[r2SCAN meta-GGA] monoclinic SrPb2Cd2S3F4(001) [C2]: surface energy = 0.41 J/m²
[r2SCAN meta-GGA] monoclinic Ba10La2Cu3O6N6 [C2/m] (remark: the magnetic order is undecided): site magnetic moment (max.) = 0.11 Bohr magnetons, saturation magnetization = 0.02 T, absolute DOS spin polarization at EF = 84 %
[r²SCAN+rVV10] orthorhombic Sr2CaO3(010) [Fddd]: surface energy = 0.78 J/m²
[HSE06 hybrid DFT] rhombohedral Mg6Ti9N16 [R-3m]: computed energy band gap = 1.08 eV